DFT results

Crystal	System	Method	Remark	Segregation energy ΔE_seg from a bulk Cu substitutional site (negative if bound) [eV]
Mn at the Σ27(115)[1-10] STGB in fcc Cu	on the Cu site under the strongest compression, 1 solute/1.00 nm²	r²SCAN	this method missed its lab check	0.18